Compound & Space group & System & experiment & Theory & Remark & Result \\
\hline
orthorhombic barium tritelluride & Cmcm, orthorhombic & - & - & HSE06 & - & theoretical band gap 0.5 eV \\
hexagonal ruthenium monoboride & P63/mmc, hexagonal & - & - & mBEEF & - & density of states within about 0.2 eV of the Fermi level 0.679 states/eV per atom; mean Fermi velocity 4.318 10⁵ m/s \\
triclinic ScYLa2O6 & P1, triclinic & - & - & PBEsol & - & static dielectric constant 17 \\
trigonal ZnPb2Se2Te & P-3m1, trigonal & in the unit cell of Pb2CdSe2Te & - & PET-MAD-S 1.6 (machine-learned potential) & without LO-TO splitting & highest zone-center phonon 148 cm-1 \\
cubic HgV3 & Pm-3n, cubic & - & - & HSE06 & - & theoretical band gap 0.0 eV \\
1T-silicon ditelluride & P-3m1, trigonal & - & - & MS-PBEl & - & mean Fermi velocity 5.281 10⁵ m/s \\
NbS2 & R-3m & at 1.5 GPa & - & r2SCAN+D3(BJ) & - & lowest optical phonon at the zone centre (negative if imaginary) 228.7 cm⁻¹ \\
monoclinic Al2Ag2SeS3 & C2, monoclinic & - & - & MS2 & - & volume 22 Å³/atom \\
ZrCu2Ga & P63/mmc & - & - & WC & - & density of states within about 0.2 eV of the Fermi level 0.452 states/eV per atom \\
tetragonal cobalt diantimonide & I4/mcm, tetragonal & - & CoSb2 (P21/c): formation enthalpy = -13 kcal/mol (single crystal, 298 K) & BLYP & - & formation energy 0.3 eV/atom \\
orthorhombic Au4K4Se2TeS & Imm2, orthorhombic & - & - & vdW-DF3-opt1 & doubtful: it relaxed to a cell whose proportions differ from the given one's by over 8% & volume 29 Å³/atom \\
rhombohedral CdSb2PbO6 & R3, rhombohedral & - & - & LDA & - & volume 15 Å³/atom \\